Calculated properties

compound  symmetry  system  method  calculated E_g^dir [eV]  ΔE vs. the undeformed cell [meV per atom]  uniaxial stress (+ tensile, − compressive) [GPa]
Rb2AuCl  Cmcm  ε_[010] = +2.4%, uniaxial  DFT-HSE06  0.713  1.315  0.441